Simulation summary

cadmium(II) oxide (CdO) (Fm-3m) by HSE06 hybrid DFT => theoretical lowest direct bandgap 2.27 eV, theoretical electronic band gap E_g with SOC included 0.88 eV; vs experimental value: smallest direct gap 2.2 eV, optical gap 2.5 eV
Sr4Co3IO12 (R-3) by r2SCAN+U => atomic volume 12.3 Å^3/atom